Cd3Se2Te(010) (space group Imm2), slab thickness = 19.8 Å by r2SCAN => CBM depth below vacuum 4.40 eV
NbMo15 (space group Pm-3m), neutral niobium-on-molybdenum antisite defect (site 4 of 4), in the niobium-rich limit, using a cell of 32 atoms by r2SCAN => E_f -0.37 eV
YInV2O8 (space group I-4m2), (100) surface, 3.5 Å film by HISS (remark: doubtful: it includes the strain energy of another functional's geometry) => surface energy per unit area 0.69 J/m^2
ScZrIn (space group I4mm), (100) surface, 6.6 Å film by vdW-DF2 (remark: doubtful: it includes the strain energy of another functional's geometry) => surface energy per unit area 1.05 J/m^2
HfTiInAl (space group P4mm), neutral missing indium atom, 32-atom supercell, referenced to the pure elements by r2SCAN => E_f 2.26 eV
orthorhombic silver indium sulfide(100), slab thickness = 7.0 Å by PBEsol => ionisation energy 5.87 eV
MgGaAlO4 (space group Imma) by PBEsol => cell volume per atom 10.0 Å³/atom
CaAgCuSi2, (100) film, about 8 Å thick, with Zn for the outermost Ag by HISS => electronic density of states near the Fermi level (within about 0.2 eV) 0.284 states/eV per atom
In2Ga2AlN5 (space group Cm), neutral O interstitial, 30-atom cell by DSH => computed widest gap in the density of states around EF 2.388 eV, computed HOMO-LUMO gap 2.388 eV
EuMg2Sb2 (space group P-3m1), Yb substituting for Eu, 1 in 6 by HSE06 (remark: doubtful: it includes the strain energy of another functional's geometry) => energy of substitution 0.35 eV
WPt6Au (space group P4/mmm), copper replacing gold, 1 of 4 replaced by r²SCAN+SOC => electronic density of states near the Fermi level (within about 0.4 eV) 0.696 states/eV per atom
lithium zinc germanate (Li2ZnGeO4) (space group Pmn2_1) by r2SCAN => cell volume per atom 10.7 Å³/atom